Computed values

α-cristobalite SiO2(101) surface with 4.9 single silanols/nm², etch step (*O)3SiCl + HF(g) → (*O)3SiF + HCl(g) (HF replacing Cl), 1.63 nm² cell by r2SCAN+rVV10 (remark: charges from the smooth valence density) => Bader effective charge of the reacting Si atom at the reaction's saddle point 3.19 e, Bader effective charge of the reacting Cl atom at the reaction's saddle point -0.67 e, Bader effective charge of the reacting F atom at the reaction's saddle point -0.80 e, Bader effective charge of the reacting H atom at the reaction's saddle point 0.67 e